Simulation summary

Compound & Case & Method & Remark & W 4f7/2 binding energy (referenced to the Fermi level, calibrated to one measured line) [eV] & W 4f7/2 chemical shift referenced to the substrate's own W 4f7/2 line [eV] & ΔBE_initial(W 4f7/2) vs. substrate peak [eV] & W 4f7/2 XPS shift due to final-state effects, measured from the substrate's own peak [eV] \\
\hline
bare W(110) & surface W atom (bonded to H and 10 W, and to 2 C and Ru of the adsorbate; 0.3 Å above the adsorbate-free surface's top heavy atom) beside intact adsorbed RuCpEt(CO)2, coverage 0.88 per nm² & r2SCAN ΔSCF on r2SCAN+rVV10 geometries & its lab check passed, but had no case like this & 31.69 & 0.30 & 0.45 & -0.15 \\